Compound & Space group & System & Theory & Remark & Result \\
\hline
Al4Zr2C5 (aluminum zirconium carbide) & R-3m, rhombohedral & - & SOGGA & - & density of states within about 0.4 eV of the Fermi energy 0.175 states/eV per atom \\
Ru5AuGa6 intermetallic & Immm, orthorhombic & neutral V_Ga center (next to 1 Au, 6 Ga and 7 Ru), 24 atoms per supercell & rev-vdW-DF2 & - & density of states within about 0.4 eV of the Fermi energy 0.790 states/eV per atom \\
La2Ni4GeP3 & Cmm2, orthorhombic & As_P center (site 3 of 3), 1 in every 9 substituted & LDA & - & density of states within about 0.4 eV of the Fermi energy 0.516 states/eV per atom \\
TiMo2Ge6 (titanium molybdenum germanide) & C222, orthorhombic & neutral Ti_Ge center (next to 5 Ge, 2 Mo and 3 Ti), 36 atoms per supercell & r²SCAN+SOC & - & density of states within about 0.4 eV of the Fermi energy 0.374 states/eV per atom \\
Cr3Au5 intermetallic & Cmmm, orthorhombic & Cu_Cr center (8-fold site), with 16.7% copper & r2SCAN & not the ground state & density of states within about 0.4 eV of the Fermi energy 0.485 states/eV per atom; spin polarization near the Fermi level 34.78 %; total spin moment per cell 21.66 μ_B; largest single-site spin moment (m_max) 3.978 μ_B \\
Ba3Pd4Au4 intermetallic & I-42m, tetragonal & - & PBEsol & doubtful: the average over energy may be far from the value at the Fermi level itself, and can even change the other way & density of states within about 0.4 eV of the Fermi energy 0.303 states/eV per atom \\
Ti12PtIn3 intermetallic & P4/mmm, tetragonal & neutral Pt_In center (site 2 of 2), 32 atoms per supercell & LDA & - & density of states within about 0.4 eV of the Fermi energy 1.474 states/eV per atom \\
AuSn5Sb4 (gold tin antimonide) & I4/mmm, tetragonal & neutral V_Sb center (site 1 of 2), 30 atoms per supercell & r2SCAN & - & density of states within about 0.4 eV of the Fermi energy 0.474 states/eV per atom \\
Hf3Fe8Ga & Cm & neutral Hf vacancy (next to 12 Fe, 3 Ga and 1 Hf), 36-atom cell & PBEsol & - & density of states within about 0.4 eV of the Fermi energy 0.928 states/eV per atom; spin polarization near the Fermi level -5.98 %; total spin moment per cell 35.65 μ_B; largest single-site spin moment (m_max) 1.822 μ_B \\
La5Sn3Cl (lanthanum tin chloride) & P6_3/mcm, hexagonal & - & LDA & - & density of states within about 0.4 eV of the Fermi energy 0.786 states/eV per atom \\
Ba3MgY3Se8 & R-3m & Te substituting for Se (6-fold site), 1 in 16 & HSE12s & - & density of states within about 0.4 eV of the Fermi energy 0.202 states/eV per atom \\
Nb3C (niobium carbide) & Pmmn, orthorhombic & - & SCAN & - & density of states within about 0.4 eV of the Fermi energy 0.521 states/eV per atom \\
SrMg11Pt intermetallic & C2/m, monoclinic & Ca_Sr center, 1 in every 4 substituted & HSE06 & - & density of states within about 0.4 eV of the Fermi energy 0.427 states/eV per atom \\
CaY2ZrP4 (calcium yttrium zirconium phosphide) & P2/m, monoclinic & Nb_Zr center, 1 in every 4 substituted & r2SCAN & - & density of states within about 0.4 eV of the Fermi energy 0.165 states/eV per atom \\
Sc3AlO (scandium aluminum oxide) & Pm-3m, cubic & - & BEEF-vdW & - & density of states within about 0.4 eV of the Fermi energy 0.680 states/eV per atom \\
Fe3Ni intermetallic & I4/mmm, tetragonal & Au_Fe center (site 1 of 2), 1 in every 27 substituted & r2SCAN & - & density of states within about 0.4 eV of the Fermi energy 0.646 states/eV per atom; spin polarization near the Fermi level -59.59 %; total spin moment per cell 80.07 μ_B; largest single-site spin moment (m_max) 3.051 μ_B \\